In₂GaSb₃ in Imm2; MACE-MPA-0 (machine-learned potential); formation energy from the elements -0.13 eV/atom
CdZnSSe in P3m1; GGA-PBE; formation energy from the elements -0.67 eV/atom
Ba₂ZrTiO₆ in Amm2; MACE-MPA-0+D3(BJ) (machine-learned potential); formation energy from the elements -3.38 eV/atom
Al₃P₅N₈ in Pmm2; DFT-LDA (remark: doubtful: it includes the strain energy of another functional's geometry); formation energy from the elements -0.12 eV/atom